RPBE on r2SCAN geometries run on B_Ni in a-Ni₅₀Ta₅₀, site average (remark: not checked against measurements; a learned potential made the glass; only 2 sites gave a value; sites were chosen for an easy hop of the host's atom) finished: binding energy of the solute–V_Ni pair at neighbouring sites (positive = bound) = 0.40 eV, Em into a neighbouring V_Ni = 1.25 eV
RPBE on r2SCAN geometries run on Au_Ni in a-Ni₅₀Ta₅₀, site average (remark: not checked against measurements; a learned potential made the glass; only 2 sites gave a value; sites were chosen for an easy hop of the host's atom) finished: binding energy of the solute–V_Ni pair at neighbouring sites (positive = bound) = 0.31 eV, Em into a neighbouring V_Ni = 1.45 eV